Calculated properties

ZrSiO4 in I41/amd, V_Zr–P_Si center, charge -3, atom: O with 1 P at 1.50 Å and 1 Zr at 2.10 Å, 1.5 Å from the defect by r2SCAN ΔSCF (remark: such values missed their lab check) → binding-energy shift of the O 1s photoemission peak from its position in the defect-free material -0.51 eV, initial-state term of ΔE_B(O 1s) (defective minus perfect crystal) -0.84 eV, final-state contribution to the O 1s core-level shift relative to the perfect crystal 0.33 eV
bare CoSi2(111), ending in a Si-Co-Si trilayer, O atom (in Cl2OW; bonded to W, and to Si and Co of the surface) of reacted WOCl4 (split into Cl2OW (on Co and Si), Cl (on Si) and Cl (on Co and Si)), coverage 0.91 per nm² by PBEsol ΔSCF on r2SCAN+rVV10 geometries (remark: not checked against measurements; other products may be lower) → O 1s binding energy shift relative to O bonded to W in gas-phase WOCl4 (work function of the adsorbate-free surface added) -2.66 eV
amorphous oxide with a metal composition of In:Ga:Zn = 5:1:3, O atom (neighbours Zn at 1.92 Å (which has 4 O), Zn at 2.06 Å (4 O), In at 2.13 Å (5 O), In at 2.37 Å (6 O); 2.03 Å from the defect) at an O vacancy (charge +2; the missing O was bonded to 1 In and 3 Zn; nearest metals Zn at 2.2 Å, In at 2.2 Å, Zn at 2.3 Å, Zn at 2.3 Å and In at 2.8 Å) by HSE06 ΔSCF on r2SCAN geometries (remark: not checked against measurements; a learned potential made the glass; without the cell's charged background, about 0.2 eV higher per unit of positive charge) → E_B(O 1s) − ⟨E_B(O 1s, defect-free film)⟩ 0.72 eV
Hf0.5Zr0.5O2-on-SiO2 dielectric stack on the (001) surface of silicon, O atom (bonded to 1 H at 0.98 Å, 2 Hf at 2.19 to 2.48 Å and 1 Zr at 2.32 Å; bonded to the added H; 2.1 Å into the amorphous Hf0.5Zr0.5O2 from the SiO2/Hf0.5Zr0.5O2 interface nearest the channel's lower face) at interstitial H (charge +1; 1.4 Å into the amorphous Hf0.5Zr0.5O2 from the SiO2/Hf0.5Zr0.5O2 interface nearest the channel's lower face) in a stack by PBEsol ΔSCF on HSE06 geometries (remark: atoms' shifts narrowly missed their lab check; one small model of the interface; a final state kept from drawing electrons into an empty level; without the defect, a final state kept from drawing electrons into an empty level) → defect-induced shift in the O 1s binding energy of the same atom 1.70 eV, initial-state contribution to the O 1s core-level shift relative to the same atom without the defect 0.88 eV, screening part of the defect-induced O 1s core-level shift (same atom, with vs. without the defect) 0.82 eV
amorphous Ga-Zn-O with Ga:Zn = 2:1, O atom (of a hydroxyl; neighbours Ga at 1.84 Å (which has 4 O), Zn at 1.89 Å (4 O); H at 0.987 Å; 0.99 Å from the defect) at interstitial H (charge +1; as a hydroxyl; nearest metals Zn at 2.4 Å, Ga at 2.5 Å, Ga at 2.8 Å, Ga at 2.8 Å and Ga at 2.9 Å) by r2SCAN ΔSCF (remark: a learned potential made the glass; includes a lasting rearrangement of the glass; without the cell's charged background, about 0.2 eV higher per unit of positive charge) → E_B(O 1s) − ⟨E_B(O 1s, defect-free film)⟩ 1.43 eV
Si4O5N2 on (001)-oriented Si, O atom (bonded to 2 Si at 1.61 to 1.64 Å with an angle of 152°; 3.4 Å from the defect's centre; 0.6 Å into the amorphous Si4O5N2 from the interface) at an O vacancy with added H (charge +1; 0.1 Å into the Si from the interface) in a stack by PBEsol ΔSCF on HSE06 geometries (remark: atoms' shifts narrowly missed their lab check; one small model of the interface) → defect-induced shift in the O 1s binding energy of the same atom 0.58 eV, initial-state contribution to the O 1s core-level shift relative to the same atom without the defect 0.65 eV, screening part of the defect-induced O 1s core-level shift (same atom, with vs. without the defect) -0.07 eV
clean (110) surface of tungsten, O atom (in CH3O; bonded to C, and to W of the surface) of reacted Si(nPr)(OMe)3 (split into C5H13O2Si (on W) and CH3O (on W)), areal coverage of 0.67 per square nanometer by PBEsol ΔSCF on r2SCAN+rVV10 geometries (remark: not checked against measurements; other products may be lower) → core-level O 1s binding-energy shift (relative to O bonded to C and Si in gaseous Si(nPr)(OMe)3, after adding the adsorbate-free surface's work function) -1.76 eV
clean (110) surface of copper, O atom (in CO; bonded to C) of the adsorbed product of the step CoCp(CO)2 → Co(C5H5)(CO)* + CO*, areal coverage of 0.93 per square nanometer by r2SCAN ΔSCF on r2SCAN+rVV10 geometries (remark: not checked against measurements; the product may have lower forms) → E_B(O 1s) plus adsorbate-free surface work function, minus E_B of O bonded to C in gaseous CoCp(CO)2 -1.65 eV, initial-state part of the O 1s shift (relative to O bonded to C in gaseous CoCp(CO)2, after adding the adsorbate-free surface's work function) 1.25 eV, final-state (screening) part of the O 1s shift (relative to O bonded to C in gaseous CoCp(CO)2, after adding the adsorbate-free surface's work function) -2.90 eV